Calculated properties

formula & case & method & remark & initial-state shift in Hf 4f core-electron binding energy (ΔCEBE) from its perfect-crystal value, for a single atom 2.7 Å from the defect center [eV] & initial-state shift in Hf 4f core-electron binding energy (ΔCEBE) from its perfect-crystal value, for a single atom 2.8 Å from the defect center [eV] & initial-state shift in Hf 4f core-electron binding energy (ΔCEBE) from its perfect-crystal value, for a single atom 3.1 Å from the defect center [eV] \\
\hline
monoclinic hafnium oxide & Sr(Hf)–Cuᵢ center, net charge -1 e & r2SCAN & such values missed their lab check, which had only other elements & -0.35 & -0.26 & -0.44 \\